Simulation summary

Formula & Symmetry & System & Functional & Remark & Result \\
\hline
zincite (ZnO) & - & V(O)-Ag(Zn) complex, overall spin moment 1 μB when the defect charge is 0, 0 μB when it is -1 & r2SCAN & one charge is never the lowest (negative U) & generalized coordinate change ΔQ, charge states 0/-1 3.11 amu^½ Å; largest atomic displacement between the 0 and -1 charge states 0.20 Å \\
baddeleyite-type HfO2 & - & H(i)-Sn(Hf) complex, overall spin moment 1 μB when the defect charge is -2, 0 μB when it is -3 & r2SCAN & one charge is never the lowest (negative U); the pair isn't bound at some charges & generalized coordinate change ΔQ, charge states -2/-3 3.37 amu^½ Å; largest atomic displacement between the -2 and -3 charge states 0.50 Å \\
4H-SiC & - & Mg(Si)-Mg(Si) complex, Si_k–Si_k site pair, M(q = -2) = 2 μ_B, M(q = -3) = 1 μ_B & HISS & the spin is unsure; the pair isn't bound at some charges & generalized coordinate change ΔQ, charge states -2/-3 0.84 amu^½ Å; largest atomic displacement between the -2 and -3 charge states 0.07 Å \\
zinc-blende Si0.5Ge0.5 & F-43m, no. 216 & Cu(Si), ordered alloy, total magnetic moment 1 μB for q = -2 and 0 μB for q = -3 & r2SCAN & one charge would lose its carrier to a band & generalized coordinate change ΔQ, charge states -2/-3 1.77 amu^½ Å; largest atomic displacement between the -2 and -3 charge states 0.07 Å \\
beta-Si3N4 & P63/m, no. 176 & Tc(Si), overall spin moment 0 μB when the defect charge is -1, 1 μB when it is -2 & HSE06 & - & generalized coordinate change ΔQ, charge states -1/-2 2.31 amu^½ Å; largest atomic displacement between the -1 and -2 charge states 0.22 Å \\
wurtzite AlN & P63mc & Au on Al's site, net spin 2 μB at charge +2 and 3 μB at charge +1 & HISS & - & generalized coordinate change ΔQ, charge states +2/+1 5.65 amu^½ Å; largest atomic displacement between the +2 and +1 charge states 0.69 Å \\
baddeleyite (ZrO2) & - & N(O), 3-fold Zr-coordinated O site, mean distance 2.09 Å, total magnetic moment 1 μB for q = 0 and 0 μB for q = -1, metastable configuration for q = -1 & DD-r2SCAN & one charge is never the lowest (negative U) & generalized coordinate change ΔQ, charge states 0/-1 2.19 amu^½ Å; largest atomic displacement between the 0 and -1 charge states 0.14 Å \\
α-quartz SiO2 & - & Na(i)-Ge(Si) complex, M_tot = 1 μ_B at q = 0, M_tot = 0 μ_B at q = -1, metastable state at q = -1 & DD-r2SCAN & one charge is never the lowest (negative U) & generalized coordinate change ΔQ, charge states 0/-1 3.25 amu^½ Å; largest atomic displacement between the 0 and -1 charge states 0.34 Å \\
wurtzite GaN & P63mc, no. 186 & V(Ga)-Zn(Ga) complex, M_tot = 2 μ_B at q = -2, M_tot = 1 μ_B at q = -3, metastable state at q = -3 & r2SCAN & the pair isn't bound at some charges & generalized coordinate change ΔQ, charge states -2/-3 1.46 amu^½ Å; largest atomic displacement between the -2 and -3 charge states 0.09 Å \\
zinc-blende GaAs & F-43m & interstitial Ru, net spin 1 μB at charge +1 and 2 μB at charge 0 & HISS & - & generalized coordinate change ΔQ, charge states +1/0 2.83 amu^½ Å; largest atomic displacement between the +1 and 0 charge states 0.09 Å \\
near-interfacial O vacancy in the am-Al2O3/ZnO(11-20) heterostructure & - & site with 2 Al and 1 Zn neighbors in amorphous Al2O3, 0.5 Å away from interface 1 & HSE06 & one site in one model; one charge is only metastable; a lower structure may be missing; this method missed its lab check; includes rebonding & offset ΔQ of the potential energy minima in the configuration coordinate diagram, +2/0 10.1 amu^½ Å \\
periclase (MgO) & - & C(O), overall spin moment 2 μB when the defect charge is 0, 1 μB when it is -1 & HSE06 & - & generalized coordinate change ΔQ, charge states 0/-1 1.39 amu^½ Å; largest atomic displacement between the 0 and -1 charge states 0.10 Å \\
indium gallium zinc oxide InGaZnO4 & P2/m, no. 10 & O(i)-W(In) complex, ordered-cation cell, In site, coordination number 6 (O), d_avg = 2.19 Å, M = 0 μB (q = +3), M = 1 μB (q = +2), metastable at q = +3 & DD-r2SCAN & one charge is never the lowest (negative U) & generalized coordinate change ΔQ, charge states +3/+2 5.45 amu^½ Å; largest atomic displacement between the +3 and +2 charge states 0.54 Å \\
ordered Hf0.5Zr0.5O2 & Pc, no. 7 & Au(Hf), overall spin moment 0 μB when the defect charge is -1, 1 μB when it is -2 & r2SCAN & - & generalized coordinate change ΔQ, charge states -1/-2 1.87 amu^½ Å; largest atomic displacement between the -1 and -2 charge states 0.17 Å \\
diamond cubic Si & - & Te(Si)-Sb(Si) complex, overall spin moment 1 μB when the defect charge is +2, 0 μB when it is +1 & r2SCAN & it has rearranged away from the named sites; the pair isn't bound at some charges & generalized coordinate change ΔQ, charge states +2/+1 12.29 amu^½ Å; largest atomic displacement between the +2 and +1 charge states 0.86 Å \\
h-BN & - & N(B), overall spin moment 0 μB when the defect charge is 0, 1 μB when it is -1 & r2SCAN & the same atoms are lower as another defect & generalized coordinate change ΔQ, charge states 0/-1 3.33 amu^½ Å; largest atomic displacement between the 0 and -1 charge states 0.63 Å \\
c-In2O3 & - & Mg(In), In site with 6 O ligands, mean bond length 2.19 Å, net spin moment 2 μB when the charge is +1 and 1 μB when it is 0 & r2SCAN & the same atoms are lower as another defect; one charge would lose its carrier to a band & generalized coordinate change ΔQ, charge states +1/0 0.66 amu^½ Å; largest atomic displacement between the +1 and 0 charge states 0.03 Å \\
rutile SnO2 & P42/mnm, no. 136 & Cd(Sn), overall spin moment 2 μB when the defect charge is 0, 1 μB when it is -1 & HSE06 & - & generalized coordinate change ΔQ, charge states 0/-1 1.31 amu^½ Å; largest atomic displacement between the 0 and -1 charge states 0.07 Å \\
zinc-blende BAs & - & Ge(B), overall spin moment 0 μB when the defect charge is +1, 1 μB when it is 0 & r2SCAN & one charge would lose its carrier to a band & generalized coordinate change ΔQ, charge states +1/0 0.34 amu^½ Å; largest atomic displacement between the +1 and 0 charge states 0.02 Å \\
O_i near the a-ZrO2/a-Al2O3 interface & - & a-Al2O3, 0.2 Å from interface 2, neighbours 1 Al + 1 O + 2 Zr at q = 0, 1 Al + 2 Zr at q = -2 & HSE06 & one site in one model; a metastable level; this method missed its lab check; includes rebonding & offset ΔQ of the potential energy minima in the configuration coordinate diagram, 0/-1 4.9 amu^½ Å \\
α-Al2O3 & R-3c & interstitial Al, net spin 1 μB at charge 0 and 0 μB at charge -1, in a metastable form at charge 0 & r2SCAN & - & generalized coordinate change ΔQ, charge states 0/-1 1.80 amu^½ Å; largest atomic displacement between the 0 and -1 charge states 0.21 Å \\
hafnon (HfSiO4) & - & Cu(Hf), overall spin moment 2 μB when the defect charge is -1, 1 μB when it is -2 & DD-r2SCAN & - & generalized coordinate change ΔQ, charge states -1/-2 3.02 amu^½ Å; largest atomic displacement between the -1 and -2 charge states 0.30 Å \\
rutile GeO2 & - & Co(Ge), M_tot = 2 μ_B at q = -1, M_tot = 3 μ_B at q = -2, metastable state at q = -1 & HSE06 & a lower electronic state was found & generalized coordinate change ΔQ, charge states -1/-2 1.24 amu^½ Å; largest atomic displacement between the -1 and -2 charge states 0.12 Å \\
diamond (C) & - & S(C), overall spin moment 0 μB when the defect charge is 0, 1 μB when it is -1 & DD-r2SCAN & - & generalized coordinate change ΔQ, charge states 0/-1 0.62 amu^½ Å; largest atomic displacement between the 0 and -1 charge states 0.09 Å \\